Calculated properties

crystal, case, method, remark, 0 K bond dissociation energy [eV]
unimolecular gas-phase decomposition of Co(CO)3(NO) to Co(CO)3 + NO, -, PBE0-D3(BJ)//ωB97X-D3(BJ), not checked against measurements, 1.83
gas-phase dissociation OEt → MeCHO + H, parent molecule: ethoxyl radical, B2GP-PLYP-D3(BJ)//ωB97X-D3(BJ), not checked against measurements; a structure keeps a stray imaginary mode, 0.61
gas-phase dissociation GaCl2(OMe) → GaCl2 + OCH3, -, PBE0-D3(BJ)//ωB97X-D3(BJ), not checked against measurements, 3.41
gas-phase dissociation SeH(tBu) → Se(tBu) + H, -, PBE0-D3(BJ)//ωB97X-D3(BJ), not checked against measurements, 3.15
gas-phase dissociation SiH(OEt)3 → SiH(OEt)2 + OEt, -, PBE0-D3(BJ)//ωB97X-D3(BJ), not checked against measurements; a structure keeps a stray imaginary mode, 4.89
gas-phase dissociation YMe3 → YMe2 + CH3, -, r2SCAN-D4//ωB97X-D3(BJ), not checked against measurements, 2.57
unimolecular gas-phase decomposition of V(OH)3 to V(OH)2 + OH, -, PBE0-D3(BJ)//ωB97X-D3(BJ), not checked against measurements, 3.83
reaction SiBrI(g) → SiBr(g) + I(g), -, r2SCAN-D4//ωB97X-D3(BJ), not checked against measurements, 2.92
loss of one Mo atom from Mo(CO) to give CO in the gas phase, -, CCSD(T)//ωB97X-D3(BJ), not checked against measurements, 0.30
reaction WSCl2(g) → WSCl(g) + Cl(g), -, r2SCAN-D4//ωB97X-D3(BJ), not checked against measurements; a ground state's spin is unsure, 4.63
reaction BClI(g) → BI(g) + Cl(g), -, CCSD(T)//ωB97X-D3(BJ), not checked against measurements, 3.55
reaction IrCl(NH2)(g) → Ir(NH2)(g) + Cl(g), -, r2SCAN-D4//ωB97X-D3(BJ), not checked against measurements; a ground state's spin is unsure, 4.09
reaction RuOBr2(g) → RuOBr(g) + Br(g), -, r2SCAN-D4//ωB97X-D3(BJ), not checked against measurements; a ground state's spin is unsure, 3.13
reaction SO2Br2(g) → SO2Br(g) + Br(g), -, r2SCAN-D4//ωB97X-D3(BJ), not checked against measurements, 1.84
gas-phase dissociation Si(NMe2)3(OiPr) → Si(NMe2)3 + OiPr, -, PBE0-D3(BJ)//ωB97X-D3(BJ), not checked against measurements, 4.97
the gas-phase dissociation BH(OEt) → BH + OEt, -, CCSD(T)//ωB97X-D3(BJ), not checked against measurements; a structure keeps a stray imaginary mode, 4.99
gas-phase dissociation ZnCl2(OMe2) → ZnCl2 + Me2O, -, B2GP-PLYP-D3(BJ)//ωB97X-D3(BJ), not checked against measurements, 0.77
reaction AlBr3(C2H4)(g) → AlBr2(C2H4)(g) + Br(g), -, PBE0-D3(BJ)//ωB97X-D3(BJ), not checked against measurements, 3.54
reaction BOBr(g) → BO(g) + Br(g), -, CCSD(T)//ωB97X-D3(BJ), not checked against measurements, 4.31
gas-phase dissociation SnMe → Sn + CH3, -, B2GP-PLYP-D3(BJ)//ωB97X-D3(BJ), not checked against measurements; an atom's spin-orbit lowering may be too small, 2.21
gas-phase dissociation SiMeF2 → SiMeF + F, -, PBE0-D3(BJ)//ωB97X-D3(BJ), not checked against measurements, 5.21
the gas-phase dissociation BHF2 → BF2 + H, -, B2GP-PLYP-D3(BJ)//ωB97X-D3(BJ), not checked against measurements, 4.55
the gas-phase dissociation SiHEt3 → SiHEt2 + C2H5, -, PBE0-D3(BJ)//ωB97X-D3(BJ), not checked against measurements, 3.53
the gas-phase dissociation AsH(OMe) → As(OMe) + H, -, PBE0-D3(BJ)//ωB97X-D3(BJ), not checked against measurements, 2.78
the gas-phase dissociation SnMe3(iPr) → SnMe3 + iPr, -, B2GP-PLYP-D3(BJ)//ωB97X-D3(BJ), not checked against measurements, 2.64
the gas-phase dissociation GeH2(OH)2 → GeH(OH)2 + H, -, CCSD(T)//ωB97X-D3(BJ), not checked against measurements, 3.57
reaction InOCl(g) → InO(g) + Cl(g), -, B2GP-PLYP-D3(BJ)//ωB97X-D3(BJ), not checked against measurements, 3.29
the gas-phase dissociation InHMe → InMe + H, -, CCSD(T)//ωB97X-D3(BJ), not checked against measurements, 1.32
reaction CoOI(g) → CoI(g) + O(g), -, CCSD(T)//ωB97X-D3(BJ), not checked against measurements, 4.40
gas-phase dissociation AlMe(O2CH) → Al(O2CH) + CH3, -, ωB97M-V//ωB97X-D3(BJ), not checked against measurements, 1.69
gas-phase dissociation Si(iBu)Cl3 → SiCl3 + iBu, -, ωB97M-V//ωB97X-D3(BJ), not checked against measurements, 3.97
reaction NiOCl(g) → NiO(g) + Cl(g), -, r2SCAN-D4//ωB97X-D3(BJ), not checked against measurements, 3.77